Computed values

1. reaction H2* → 2 H* on Mo(110) precovered with 2.3 PhEt per nm², 1.75 nm² cell, PhEt: ethylbenzene: optB88-vdW//rev-vdW-DF2 (remark: the same calculation in rev-vdW-DF2 missed its lab check on clean surfaces' barriers; the clean surface's cell may differ in width) coverage-induced shift of the transition-state energy from its clean-surface value, both relative to the gas phase -0.02 eV
2. the reaction Ru(tmm)(CO)3* → Ru(CO)3* + tmm* on Ru(0001) precovered with 10.1 H per nm², 1.59 nm² cell, tmm: trimethylenemethane: RPBE//rev-vdW-DF2 (remark: the search may have missed a lower arrangement of the layer; DFT didn't follow the whole path; the clean surface's value is doubtful) coverage-induced shift of the transition-state energy from its clean-surface value, both relative to the gas phase 0.72 eV